Cu1 Ni2 Ru1 (R3m) by GAM => density of states within about 0.2 eV of the Fermi level 1.338 states/eV per atom, mean Fermi velocity 2.507 10⁵ m/s, spin polarisation near the Fermi level -30.97 %, largest spin moment on one atom 0.688 μB
1T-Ta₂CS₂, freestanding sheet, 3 layers by r²SCAN+rVV10 => density of states within about 0.2 eV of the Fermi level 0.264 states/eV per atom
LaTa2Fe3 (P4/mmm), (110) surface, 4.3 Å film by r²SCAN+rVV10 => density of states within about 0.2 eV of the Fermi level 0.823 states/eV per atom, spin polarisation near the Fermi level -23.10 %, largest spin moment on one atom 2.375 μB
Nb2 Ta1, (001)-oriented film, about 10 Å thick by DFT-LDA => density of states within about 0.2 eV of the Fermi level 1.062 states/eV per atom
Al1 Cu3 Ni4 (I4/mmm), (100) slab, 9.0 Å film by N12 => density of states within about 0.2 eV of the Fermi level 0.615 states/eV per atom
TiRh8 (I4/mmm), (110) surface, 22.8 Å film by N12 => density of states within about 0.2 eV of the Fermi level 1.393 states/eV per atom
VSn2 (I4/mcm), (101) surface, 10.3 Å film by HSE12s => density of states within about 0.2 eV of the Fermi level 0.431 states/eV per atom
Co4 Ni1 Pd1 (P3m1), (112̄0) slab, 6.3 Å film by DFT (PBEsol) => density of states within about 0.2 eV of the Fermi level 1.154 states/eV per atom, spin polarisation near the Fermi level -71.41 %, largest spin moment on one atom 1.979 μB
Ti₂GaC MAX phase, (101̄0) slab, 13.2 Å film by r2SCAN meta-GGA => density of states within about 0.2 eV of the Fermi level 0.496 states/eV per atom
As1 Pd1 Rh1 (P4/nmm), (100) slab, 9.6 Å film by HISS => density of states within about 0.2 eV of the Fermi level 0.283 states/eV per atom
Cu1 In2 Sn2 (C2/c), (010) slab, 11.5 Å film by HSE06 hybrid DFT (remark: doubtful) => density of states within about 0.2 eV of the Fermi level 0.281 states/eV per atom
Nb1 S1 Se3 W1 (Pmn2₁), freestanding sheet, 3 layers by DFT-LDA => density of states within about 0.2 eV of the Fermi level 0.462 states/eV per atom
Ge1 Si3 V1 W1 (P4mm), (110) slab, 11.3 Å film by r2SCAN meta-GGA => density of states within about 0.2 eV of the Fermi level 0.573 states/eV per atom
Co2 Mo1 Pt1 (I4̄m2), (100) slab, 3.7 Å film by r2SCAN meta-GGA (remark: doubtful: the run may have ended in a false, metastable or unconverged electronic or spin state) => density of states within about 0.2 eV of the Fermi level 1.007 states/eV per atom, spin polarisation near the Fermi level -29.61 %
beta-Nb2C (P-31m), (10-10) surface, 6.2 Å film by DFT (PBEsol) => density of states within about 0.2 eV of the Fermi level 0.630 states/eV per atom
In1 Ru4 Sc5 (P4/mmm) by r²SCAN+D3(BJ)-ATM => density of states within about 0.2 eV of the Fermi level 0.539 states/eV per atom
Fe4 Pt5 V1 (P4/mmm), (110) slab, 7.6 Å film by r2SCAN meta-GGA => density of states within about 0.2 eV of the Fermi level 0.854 states/eV per atom, spin polarisation near the Fermi level -34.06 %, largest spin moment on one atom 3.497 μB
Ni1 Pd1 Sb1 (F4̄3m) by TM => density of states within about 0.2 eV of the Fermi level 0.641 states/eV per atom, mean Fermi velocity 6.766 10⁵ m/s
Ta1 W5 (C2/m), (100) slab, 14.3 Å film by HSE12s (remark: doubtful) => density of states within about 0.2 eV of the Fermi level 0.465 states/eV per atom
Lu1 Sn2 (Cmcm), (001) slab, 10.6 Å film by BEEF-vdW => density of states within about 0.2 eV of the Fermi level 0.619 states/eV per atom
Fe2 Ge2 Yb1 (I4/mmm), (100) slab, 7.7 Å film by r2SCAN meta-GGA (remark: 4f moments left out) => density of states within about 0.2 eV of the Fermi level 0.450 states/eV per atom, spin polarisation near the Fermi level 0.50 %, largest spin moment on one atom 2.381 μB
Co1 Pt1, (101̄0)-oriented film, about 9 Å thick, with Pd for the outermost Pt by r2SCAN meta-GGA => density of states within about 0.2 eV of the Fermi level 0.723 states/eV per atom, spin polarisation near the Fermi level -49.45 %, largest spin moment on one atom 2.188 μB
Nd1 Te1, (001)-oriented film, about 10 Å thick by PBEsol+SOC (remark: doubtful) => density of states within about 0.2 eV of the Fermi level 3.353 states/eV per atom
Ca3 Sr7 (P1̄), (001) slab, 10.2 Å film by r2SCAN meta-GGA => density of states within about 0.2 eV of the Fermi level 1.275 states/eV per atom